DFT results

Q: What does DFT-PBEsol give for Ni2Pd4Ge3 in Amm2?
A: The average volume per atom is 14 A^3/atom.

Q: What does SevenNet-0 (machine-learned potential) give for Mo4RuNb in Cmmm?
A: The average volume per atom is 16 A^3/atom.

Task: estimate the SevenNet-0 (machine-learned potential) result for Ir7Sn in Fm-3m.
Answer: average volume per atom 15 A^3/atom

Q: What does DFT-r2SCAN give for NiIr3Si2 in Ibam?
A: The average volume per atom is 14 A^3/atom.

Q: What does DFT-r2SCAN give for K3NaAg2SbBi in P1?
A: The average volume per atom is 33 A^3/atom.

Q: What does SevenNet-0 (machine-learned potential) give for NiPdIn2 in Pmmm (Pmmm order)?
A: The average volume per atom is 17 A^3/atom.

Q: What does DFT-r2SCAN give for Ni2HfSi2 in I4/mmm (under uniaxial strain of +0.75% in the [100] direction)?
A: The average volume per atom is 13 A^3/atom.

Q: What does DFT-PBEsol give for Fe2SrSe6 in P-31m (remark: doubtful: the cell's symmetry or starting geometry may have kept it from a lower structure)?
A: The average volume per atom is 23 A^3/atom.

Task: estimate the DFT-PBEsol result for Cu3AgRu2 in Amm2 (under uniaxial strain of +1.5% in the [001] direction).
Answer: average volume per atom 13 A^3/atom

Q: What does DFT-r2SCAN give for InSnO3 in P-31m (-2.4% biaxial strain in the (0001) plane)?
A: The average volume per atom is 17 A^3/atom.

Q: What does SevenNet-0 (machine-learned potential) give for Ti2Zr2HfO10 in R3m?
A: The average volume per atom is 11 A^3/atom.

Q: What does DFT-HSE06 give for NiCuCoTi in F-43m (remark: doubtful: a missing or small moment may come from starting with too little spin, or none)?
A: The average volume per atom is 12 A^3/atom.

Task: estimate the HSE03 result for VCs3Te4 in I-43m.
Answer: average volume per atom 49 A^3/atom

Task: estimate the DFT-PBEsol result for RhTi2 in I4/mmm.
Answer: average volume per atom 15 A^3/atom

Task: estimate the PET-OMat-S (machine-learned potential) result for NiRu3Co2 in Amm2 (+3% biaxial strain in the (100) plane).
Answer: average volume per atom 13 A^3/atom

Q: What does rev-vdW-DF2 give for CuAl2GeO5 in P3m1?
A: The average volume per atom is 10 A^3/atom.